Calculated properties

Compound  Theory  Remark  Shortest bond from adsorbate Pt to surface Pt [Å]  Shortest adsorbate-to-substrate C–Pt bond distance [Å]  r_max(Pt–C), adsorbate-internal bonds [Å]  Length of the longest C-C bond within the adsorbed species [Å]
Pt(cyclo[CH2CH2CHCHCH2CHCHCH])(CH3)2 adsorbed on Pt(111)  rev-vdW-DF2  an adsorbate's ring lies on the surface, and has nearly left its metal  2.64  2.10  2.08  1.54